DFT results

formula	space group	system	functional	remark	result
Ni11Ge2Te4	P4mm	+2% equibiaxial strain in (001)	rVV10	-	electronic density of states near the Fermi level (within about 0.4 eV) 0.757 states/eV per atom; strain energy Es 2.488 meV per atom; average in-plane normal stress (+ tensile, − compressive) 0.888 GPa
L10 PdFe	-	treated as non-magnetic	revPBE	-	electronic density of states near the Fermi level (within about 0.4 eV) 2.165 states/eV per atom
CrRuCuGa	P4mm	pressure: 12 GPa	DFT-PBE	-	electronic density of states near the Fermi level (within about 0.4 eV) 0.722 states/eV per atom; highest spin magnetic moment among all atomic sites 2.886 Bohr magnetons
TaWN2	Pmm2	+0.75% equibiaxial strain in (001)	DFT-r2SCAN	-	electronic density of states near the Fermi level (within about 0.4 eV) 0.387 states/eV per atom; strain energy Es 3.024 meV per atom; average in-plane normal stress (+ tensile, − compressive) 6.166 GPa
YRu4Al8	I4/mmm	at the lattice parameters of YFe4Al8	DFT-PBE	-	electronic density of states near the Fermi level (within about 0.4 eV) 0.651 states/eV per atom
Ga3Sb3N4As2	Cm	at the lattice parameters of Ga3Al3N4As2	WC	-	electronic density of states near the Fermi level (within about 0.4 eV) 0.147 states/eV per atom
FePO4	Cmcm	+2% equibiaxial strain in (001)	DFT-PBE	doubtful: the average over energy may be far from the value at the Fermi level itself, and can even change the other way	electronic density of states near the Fermi level (within about 0.4 eV) 0.216 states/eV per atom; degree of spin polarisation around EF -11.74 %
NiMn2S4	Fd-3m	at the lattice parameters of NiCo2S4	DFT-PBEsol	-	electronic density of states near the Fermi level (within about 0.4 eV) 0.518 states/eV per atom; degree of spin polarisation around EF -16.29 %; highest spin magnetic moment among all atomic sites 2.127 Bohr magnetons
Ti3Pd4NiSi8	Pm	-	DFT-PBE	-	electronic density of states near the Fermi level (within about 0.4 eV) 0.434 states/eV per atom
Si8C3Ge5	Cm	under biaxial strain of +2.4% in the (001) plane, other dimensions fixed	DFT-PBEsol	-	electronic density of states near the Fermi level (within about 0.4 eV) 0.153 states/eV per atom; average in-plane normal stress (+ tensile, − compressive) 5.649 GPa
W3Mo2Si10	Fmmm	+4.5% uniaxial strain along [100]	DFT-PBE	-	electronic density of states near the Fermi level (within about 0.4 eV) 0.125 states/eV per atom
ZrTiPb2	Pmma	-	DFT (LDA)	-	electronic density of states near the Fermi level (within about 0.4 eV) 0.683 states/eV per atom